DFT results

With DFT-PBE, we obtain for Hf6BiSb (space group P-6m2) a ΔHf of -0.1 eV/atom.